compound	space group	case	functional	remark	result
monoclinic In2MoO4(TeO3)2	P2_1/c	Sb_{Te} center, 4e site (0.19, 0.19, 0.47)	r2SCAN+rVV10 with HSE06 band edges	-	emission FWHM at 300 K for electron capture in charge state 0 0.62 eV
zeta-Nb2O5	-	In_{Nb} center	r2SCAN with HSE06 band edges	further charges may be stable	emission FWHM at 300 K for electron capture in charge state -1 0.71 eV
orthorhombic SrHfO3	Pnma	Al_{Hf} center	r2SCAN with HSE06 band edges	-	emission FWHM at 300 K for electron capture in charge state 0 0.68 eV
trigonal Sr2Zn2O2SeS	P3m1	V_{Se} center	r2SCAN with HSE06 band edges	-	PL FWHM (300 K, hole capture, initial charge +1) 0.57 eV
SrAs2O6	P-31m	N on O's site	r2SCAN with HSE06 band edges	-	PL FWHM (300 K, hole capture, initial charge -1) 0.72 eV
monoclinic BaGa2Si2O8	C2/c	N_{O} center, 8f (0.14, 0.12, 0.73)	r2SCAN with HSE06 band edges	-	PL FWHM (300 K, hole capture, initial charge -1) 0.75 eV
tetragonal Li5La5Si4N12	P-4b2	V_{Li} center, 8i site at (0.12, 0.29, 0.14)	r2SCAN with HSE06 band edges	further charges may be stable	emission FWHM at 300 K for electron capture in charge state 0 0.50 eV
rhombohedral Al2(CN2)3	R-3c	Mg_{Al} center	r2SCAN with HSE06 band edges	further charges may be stable	emission FWHM at 300 K for electron capture in charge state 0 0.56 eV
SiS2-type BeI2	-	Cu_{Be} center	r2SCAN+rVV10 with HSE06 band edges	-	emission FWHM at 300 K for electron capture in charge state 0 0.28 eV
perovskite KMgF3	-	Li_{Mg} center	r2SCAN with HSE06 band edges	further charges may be stable	emission FWHM at 300 K for electron capture in charge state 0 0.82 eV
monoclinic GaAlO3	C2/m	Mg_{Al} center	r2SCAN with HSE06 band edges	further charges may be stable	emission FWHM at 300 K for electron capture in charge state 0 0.72 eV
rhombohedral Au3SbS3	R3c	V_{Au} center	r2SCAN with HSE06 band edges	-	emission FWHM at 300 K for electron capture in charge state 0 0.32 eV